Task: estimate the HSE06 result for Cr₈GaMg in P1̄, triclinic.
Answer: bulk modulus 218 GPa

Q: What does PBEsol give for NaRhTe₂ in P3̄m1, trigonal?
A: The bulk modulus is 47 GPa.

Task: estimate the PBEsol result for CuAl2Se3Br in Cm.
Answer: bulk modulus 37 GPa

Task: estimate the PBEsol result for SrMg2Sn2 in I4/mmm.
Answer: bulk modulus 42 GPa

Q: What does PBEsol give for In₂Pd₉Sn in P3̄m1, trigonal?
A: The bulk modulus is 175 GPa.

Task: estimate the PET-OMat-S (machine-learned potential) result for N₂TaV in Cmc2₁, orthorhombic.
Answer: bulk modulus 337 GPa

Task: estimate the PBEsol result for Bi₂CaO₃S in Cm, monoclinic.
Answer: bulk modulus 29 GPa

Q: What does PET-OMAD-S (machine-learned potential) give for As₄Ga₄HgS in R3m, rhombohedral?
A: The bulk modulus is 62 GPa.

Q: What does PBEsol give for C₂CuGaZr₄ in P6̄m2, hexagonal?
A: The bulk modulus is 140 GPa.

Q: What does PET-MAD-S 1.6 (machine-learned potential) give for Cd₃HgTe₆Zn₂ in Cm, monoclinic?
A: The bulk modulus is 41 GPa.

Q: What does PET-OMAD-S (machine-learned potential) give for Au₅La in P4/mmm, tetragonal?
A: The bulk modulus is 116 GPa.

Task: estimate the PET-OMat-S (machine-learned potential) result for CInTi₂Zr in P4/mmm, tetragonal.
Answer: bulk modulus 136 GPa

Q: What does PBEsol give for In5AlAs6 in P-4m2?
A: The bulk modulus is 58 GPa.

Q: What does PET-OMat-S+D3(BJ) (machine-learned potential) give for AgGaP₂S₂Se₄ in C2, monoclinic?
A: The bulk modulus is 28 GPa.

Task: estimate the PBEsol result for AsCaMg₂P in P3m1, trigonal ((1+1) SL).
Answer: bulk modulus 57 GPa

Task: estimate the PBEsol result for Hf₄PtRh in P4/mmm, tetragonal.
Answer: bulk modulus 163 GPa

Task: estimate the PBEsol result for CsLiCdS2 in P3m1.
Answer: bulk modulus 35 GPa

Q: What does rVV10 give for AuBrI₃Tl in Cc, monoclinic?
A: The bulk modulus is 17 GPa.

Task: estimate the rev-vdW-DF2 result for SrPt3In2 in P6/mmm.
Answer: bulk modulus 112 GPa

Q: What does PET-MAD-S 1.6 (machine-learned potential) give for BaCa₅Mg₃Sr₃ in Cmm2, orthorhombic?
A: The bulk modulus is 16 GPa.

Task: estimate the HSE06 result for Pt4ZnCuAl2 in Cmmm.
Answer: bulk modulus 205 GPa

Task: estimate the PET-OMat-S (machine-learned potential) result for YCo4Sn in Cmmm.
Answer: bulk modulus 106 GPa

Q: What does PBEsol give for MoPtRhW in Pmmm, orthorhombic?
A: The bulk modulus is 315 GPa.

Task: estimate the PET-MAD-S 1.6 (machine-learned potential) result for F₂LaTe₂Y in P2/m, monoclinic.
Answer: bulk modulus 57 GPa